compound & symmetry & method & result & observed \\
\hline
F$_7$KTe & Cmcm & r2SCAN & ρ 2.49 g/cm3; energy of cohesion 3.37 eV atom⁻¹ & - \\
LaO$_3$V & Pnma & r2SCAN & ρ 6.56 g/cm3; energy of cohesion 6.71 eV atom⁻¹ & - \\
KClO$_4$·H$_2$O & P1 & r²SCAN+rVV10 & ρ 2.36 g/cm3; decomposition energy ΔE$_d$ (compound minus competing phases) 37 meV per atom; energy of cohesion 3.21 eV atom⁻¹ & - \\
BaCl$_6$Cs$_2$Sr & Fm-3m & r2SCAN & ρ 2.96 g/cm3; decomposition energy ΔE$_d$ (compound minus competing phases) 52 meV per atom; energy of cohesion 3.90 eV atom⁻¹ & - \\
LiVO2 & Cmcm & r²SCAN+U & ρ 4.07 g/cm3; decomposition energy ΔE$_d$ (compound minus competing phases) 45 meV per atom & LiVO2 (R-3m): density = 4.4 g/cm³ \\
Eu(OCN)₂ & Fdd2 & r²SCAN+rVV10 & ρ 4.05 g/cm3; decomposition energy ΔE$_d$ (compound minus competing phases) 131 meV per atom; energy of cohesion 5.98 eV atom⁻¹ & - \\
Ba$_2$MnO$_6$Te & Fm-3m & r²SCAN+U & ρ 6.59 g/cm3; decomposition energy ΔE$_d$ (compound minus competing phases) -52 meV per atom & - \\
CuLu$_2$O$_6$Ti & P2$_1$/c & r²SCAN+U & ρ 8.34 g/cm3; decomposition energy ΔE$_d$ (compound minus competing phases) 29 meV per atom & - \\